Simulation summary

TiPt2Al (space group P4/mmm, #123), (001) in-plane biaxial strain of -2%
functional: r²SCAN
a: 2.795 Å
lattice parameter c: 7.447 Å
mass per unit volume: 13.28 g cm⁻³
mean nearest-neighbour (NN) spacing: 2.669 Å
shortest bond length from Al to its first coordination sphere: 2.627 Å
maximum first-shell Al–neighbour separation r_max: 2.795 Å

Ca3ScNSb2 (space group Immm, #71), uniaxially strained by -0.5% along [010]
functional: HSE
a: 4.502 Å
lattice parameter b: 4.694 Å
lattice parameter c: 16.03 Å
mass per unit volume: 4.145 g cm⁻³
mean nearest-neighbour (NN) spacing: 2.614 Å
shortest bond length from Ca to its first coordination sphere: 2.347 Å

AlB4NSb4 (space group R3m, #160), pressure: 5 GPa
functional: r²SCAN
a: 3.613 Å
lattice parameter c: 45.12 Å
mass per unit volume: 5.580 g cm⁻³
mean nearest-neighbour (NN) spacing: 2.102 Å
avg. 1NN shell distance (Sb site): 2.232 Å

Cr2OSBr2 (space group Pmmn)
functional: r²SCAN+rVV10
a: 3.378 Å
lattice parameter b: 4.447 Å
lattice parameter c: 16.13 Å
mass per unit volume: 4.274 g cm⁻³
mean nearest-neighbour (NN) spacing: 2.283 Å
shortest bond length from Cr to its first coordination sphere: 2.096 Å

CaMg3La2Pt4 (space group C222, #21)
functional: r²SCAN
a: 5.924 Å
lattice parameter b: 12.66 Å
lattice parameter c: 5.920 Å
mass per unit volume: 8.762 g cm⁻³
mean nearest-neighbour (NN) spacing: 2.825 Å

BaPd2Ga (space group R-3m, #166), (0001) in-plane biaxial strain of -1%
functional: r²SCAN
a: 4.377 Å
mass per unit volume: 7.454 g cm⁻³
mean nearest-neighbour (NN) spacing: 2.772 Å
maximum first-shell Ba–neighbour separation r_max: 3.786 Å
strain component in the direction normal to (0001): 0.842 %

Li10Zn4O9 (space group P42/nmc, #137), (001) in-plane biaxial strain of +1%
functional: HSE
a: 9.783 Å
lattice parameter c: 4.589 Å
mass per unit volume: 3.591 g cm⁻³
mean nearest-neighbour (NN) spacing: 1.929 Å
shortest bond length from Zn to its first coordination sphere: 1.981 Å
maximum first-shell Zn–neighbour separation r_max: 2.010 Å

CsNaOsO4 (space group I-4, #82), uniaxially strained by +1% along [001]
functional: HSE
a: 6.418 Å
lattice parameter c: 8.197 Å
mass per unit volume: 4.034 g cm⁻³
mean nearest-neighbour (NN) spacing: 2.067 Å
shortest bond length from O to its first coordination sphere: 1.779 Å
maximum first-shell O–neighbour separation r_max: 1.779 Å